According to HSE06-D3(BJ)//r²SCAN+rVV10, a neutral Al atom on Ge's site in clean Ge(001)-2×1, strained by −3.0% in its plane (1.20 nm² cell) (remark: r2SCAN+rVV10 missed its lab check) has a segregation energy from the ninth to the sixth atomic layer, negative if favourable of -0.02 eV. According to HSE06-D3(BJ)//r²SCAN+rVV10, a neutral In atom on Si's site in clean Si(001) 2×1 surface, four-dimer cell (1.18 nm² supercell) (remark: r2SCAN+rVV10 missed its lab check; its electronic state is in doubt; may include the trapping of the dopant's carrier) has a segregation energy from the ninth to the sixth atomic layer, negative if favourable of -0.07 eV. At the r²SCAN+rVV10 level, a neutral Ga atom on Si's site in Si(001)-(2×1):Br (2.36 nm² supercell) (remark: this method missed its lab check) shows a segregation energy from the ninth to the sixth atomic layer, negative if favourable of -0.02 eV and an E_seg(L9→L1), that site's Br going to ½ Br₂(g), negative if favourable of 1.14 eV.